Simulation summary

Q: What does PBEsol (partly with r2SCAN force constants) + T-matrix and Boltzmann transport give for a Se-on-N substitution in beta-silicon nitride (space group P6<sub>3</sub>/m) (2c (on the threefold axis) N site, charge -1, no free-carrier scattering, 1e20 defects/cm³, averaged over directions) (remark: the same calculation in r2SCAN missed its lab check on dopants that give free carriers; the defect's scattering is probably a little low; may not be converged in the phonon mesh; this method makes the pure crystal's conductivity far too high)?
A: The thermal resistivity increment ΔW (300 K) is 10 m K/kW.